First-principles data

| formula | system | method | remark | result |
|---|---|---|---|---|
| a-Si3N4 with an areal density of 4.3 per nm² for NH2 and 4.3 per nm² for NH | reaction Ru(chd)(CO)3 → RuC9H8O3(NH2)* (in which the surface's Si-N bond parts, with what it took from the surface in brackets; Ru(chd)(CO)3 = tricarbonyl(1,3-cyclohexadiene)ruthenium), 1.16 nm² cell, gas at 10 Pa | transition-state theory on rev-vdW-DF2//r²SCAN+rVV10 | this method missed its lab check on sticking probabilities; its edge-sharing tetrahedra may be unusually reactive; one patch of a glass that a learned potential made; the product can fall back, so it assumes a further step that takes 1 s; the slab has a lower form; with estimated vibrations | log10 of the net rate per site in s⁻¹ at 150 °C, for this reaction in the absence of competing ones -15.1; log10 of the net rate per site in s⁻¹ at 250 °C, for this reaction in the absence of competing ones -12.9; log10 of the net rate per site in s⁻¹ at 350 °C, for this reaction in the absence of competing ones -12.8; log10 of the net rate per site in s⁻¹ at 450 °C, for this reaction in the absence of competing ones -13.2 |
| a-SiO2 (4.1 OH/nm²) | reaction [C4H9O3P]H* + RuCp2 → [C4H9O3P]Ru(C5H5)* + CpH (RuCp2 = bis(cyclopentadienyl)ruthenium) at a full inhibitor layer of butylphosphonic acid (bound by BuPO3H2 + OH* → PC4H10O3* + H2O; 3.4 per nm²), 1.45 nm² cell, gas at 10 Pa | transition-state theory on ωB97M-V//r²SCAN+rVV10 | not checked against measurements; one patch of a glass that a learned potential made; the slab has a lower form; with estimated vibrations | log10 of the net rate per site in s⁻¹ at 150 °C, for this reaction in the absence of competing ones -22.8; log10 of the net rate per site in s⁻¹ at 250 °C, for this reaction in the absence of competing ones -18.6; log10 of the net rate per site in s⁻¹ at 350 °C, for this reaction in the absence of competing ones -15.7 |